| compound | symmetry | case | functional | remark | result |
|---|---|---|---|---|---|
| α-cristobalite SiO2(101) with 4.9 Q³ silanols/nm² | - | W atom (in Cl3HW; bonded to H and 3 Cl, and to 2 O of the surface) of the adsorbed product of the step O-WCl4* + AlHMe2 → O-WHCl3* + AlMe2Cl (earlier: WCl5 binds at O-H and loses Cl as HCl), adsorption density 0.61 nm⁻² | r²SCAN on r²SCAN+rVV10 geometries | the product may have lower forms; less sure, as electrons probably drifted into a level that the hole pulls down | Bader charge of W (with the core hole, counting its charge) 2.04 e; local spin moment of W (with the core hole) 0.64 μB; adsorbate's gain of Bader electrons with the core hole (which overstates the charge transfer) 0.33 |
| single W impurity in organosilicate low-k glass (SiCOH) with one methyl group for each three Si | - | net charge +1, mean of per-cell minimum-energy sites | r2SCAN meta-GGA | the glass is a bond-switching model | Bader charge of W 1.61 e; net spin moment 2.3 μB |
| tungstenite (S2W) | P63/mmc | Nb_W-v_S complex, 2H polytype, at the measured lattice, charge -1, atom: W with 5 S at 2.37 to 2.40 Å and 1 Nb at 3.05 Å, 2.4 Å from the defect | r2SCAN meta-GGA | - | Bader charge of W (ground state) 1.07 e; change in the Bader charge of W (from the perfect crystal) -0.29 e |